We ran HSE on the lanthanum magnesium rhodium oxide La2MgRhO6 [P-1, triclinic] and found that its calculated energy band gap is 1.25 eV.